Q: What does r²SCAN give for Ca2CdO3 (P-3m1)?
A: The lowest optical phonon at the zone centre (negative if imaginary) is 111.8 cm⁻¹, the mean lattice thermal conductivity at 300 K is 8.810 W/(m K), the lattice thermal conductivity across the c axis at 300 K is 10.12 W/(m K), the lattice thermal conductivity along the c axis at 300 K is 6.184 W/(m K) and the mean lattice thermal conductivity at 300 K with a single isotope of each element is 8.969 W/(m K).

Q: What does PBEsol+U+SOC give for Zn4SSe2Te (P-4m2)?
A: The lowest optical phonon at the zone centre (negative if imaginary) is 50.45 cm⁻¹.

Task: estimate the rigid-ion Morse (force field) result for titanium orthosilicate (I-4m2).
Answer: lowest optical phonon at the zone centre (negative if imaginary) 249.6 cm⁻¹

Task: estimate the PBEsol result for Cs2SeF4Cl2 (I4/m).
Answer: lowest optical phonon at the zone centre (negative if imaginary) 17.99 cm⁻¹, mean electronic relative permittivity 2.460, long-wavelength refractive index (mean over directions) 1.569 and birefringence (extraordinary less ordinary index) 0.159